* fluorine at the coincidence-lattice interface between the (001) faces of Cu and TiN, substituting on the most compressed Cu site, one solute atom per 0.83 nm², matched at 13:9 surface cells, rotated by 33.7°, TiN strained by 1.5% and 1.5%: r²SCAN (remark: not checked against measurements; an idealized interface, with no sites tried inside the TiN) energy of the segregated solute minus that of the solute on a substitutional site in bulk Cu -0.48 eV
* Ga-doped Σ17(410)[001] symmetric tilt grain boundary in fcc Cu, segregation site: most compressed Cu, boundary area per solute atom = 0.79 nm²: r²SCAN (remark: this method missed its lab check) energy of the segregated solute minus that of the solute on a substitutional site in bulk Cu -0.02 eV
* Re at the coincidence interface of Cu(111) with Ru(0001), one solute atom per 0.72 nm², matched at 13:12 surface cells, rotated by 16.1°, Ru strained by -2.7% and -2.7%: r²SCAN (remark: not checked against measurements; an idealized interface, with no sites tried inside the Ru) segregation energy at the most stable site, relative to a substitutional site in bulk Cu (negative = favorable segregation) -1.12 eV
* Ar at the coincidence interface of Cu(111) with bcc Ta(110), substitution at the most open Cu site, coverage one solute per 0.78 nm², 14:10 surface-cell coincidence, twist 10.2°, Ta strained 3.1%/-2.7%: r²SCAN (remark: not checked against measurements; an idealized interface, with no sites tried inside the Ta) energy of the segregated solute minus that of the solute on a substitutional site in bulk Cu -0.03 eV